{"compound": "orthorhombic Y4AlGe8", "space_group": "Pmm2", "method": "r2SCAN", "permittivity at 633 nm (ε1)": -6.8, "permittivity at 633 nm (ε2)": 22}